Simulation summary

Formula & System & Method & Spontaneous polarization P_s (half the switched charge along c) [μC cm⁻²] \\
\hline
scandium-doped wurtzite AlN (50% of cation sites) with dopants filling consecutive basal planes in turn & stress: 0, cell: Al24Sc24N48, polarization switching: homogeneous, path: via layered hexagonal & r²SCAN & 112.4 \\
wurtzite-type Al0.75Sc0.25N with yttrium substituted on 12.5% of the cation sites & zero external stress, single Al30Sc12Y6N48 SQS cell, concerted ferroelectric switching via layered hexagonal geometry & GGA-PBEsol & 101.1 \\
wurtzite-type AlN with boron substituted on 4.17% of the cation sites & (0001) thin film, in-plane biaxial strain 0%, one Al46B2N48 quasirandom supercell, homogeneous ferroelectric switching along the path through the planar h-BN-like configuration & r²SCAN & 136.8 \\
wurtzite-type AlN with scandium substituted on 16.7% of the cation sites & (0001) thin film, in-plane biaxial strain 0%, one Al40Sc8N48 quasirandom supercell, homogeneous ferroelectric switching along the path through the planar h-BN-like configuration & r²SCAN & 123.5 \\